Simulation summary

According to r2SCAN-D4/SMD//B3LYP-D4, the Ge-Ge bond of the SiGe cluster model GeH(SiH3)2-GeH3 undergoing oxidation by peroxyacetic acid in aqueous solution (single-step oxidation in 1 M etchant, 3 extra water molecules treated explicitly) (remark: this method missed its lab check; the change with temperature is unreliable; B3LYP-D4 and ωB97M-V disagree, so the saddle may be misplaced; ωB97M-V's barriers for Ge and SiGe are far above those from measured etch rates) has a log10 of the Eyring rate per bond in s⁻¹ (80 °C, 1 mol/L of etchant) of -2.3. According to ωB97M-V/SMD//B3LYP-D4, Si–O bond scission in Si(OSiH3)(OH)2-OSiH3, a molecular model of SiO2, via acidic hydrolysis with H3O⁺ in water (no further explicit solvent waters, etchant at 1 M, associative pathway) (remark: this method missed its lab check; with so few waters the separated reactants lie too high, so the etchant seems too reactive) has a Gibbs energy of the reactant complex relative to the separated reactants (25 °C) of 0.5 kJ/mol, a Gibbs energy of the first transition state relative to the separated reactants (Si-O forms, 25 °C) of 74.5 kJ/mol, a Gibbs energy of the intermediate relative to the separated reactants (adduct, 25 °C) of 52.1 kJ/mol, a Gibbs energy of the second transition state relative to the separated reactants (Si-O breaks, 25 °C) of 64.4 kJ/mol and a Gibbs energy of the product complex relative to the separated reactants (25 °C) of 39.0 kJ/mol. According to DD-r2SCAN, a complex of the O vacancy and Si-site Mg in alpha-quartz SiO2 (M_tot = 0 μ_B at q = 0, M_tot = 1 μ_B at q = -1, metastable state at q = -1) (remark: other motions may carry the capture; one vibration describes it poorly; from an extrapolated curve; such barriers missed their lab check, and real ones can be far lower) has a Marcus capture barrier (hole capture at charge -1) of 0.78 eV. According to DFT (PBEsol), an fcc Cu bicrystal with substitutional Mo at its Σ5 (210)[001] symmetric tilt boundary (0.14 nm² of GB area per Mo atom, stretched perpendicular to the GB plane at 0 K, in-plane lattice parameters fixed, bicrystal of 30 sites, 3.6 Å minimum width, GBs 12 Å apart, strain measured from the undoped bicrystal length, tension taken as positive) has a normal stress (at 18% strain) of 21.3 GPa, a normal stress (at 21% strain) of 22.4 GPa, a normal stress (at 24% strain) of 22.9 GPa, a normal stress (at 27% strain) of 23.1 GPa, a normal stress (at 28.5% strain) of 23.1 GPa and a normal stress (at 29.25% strain) of 23.1 GPa.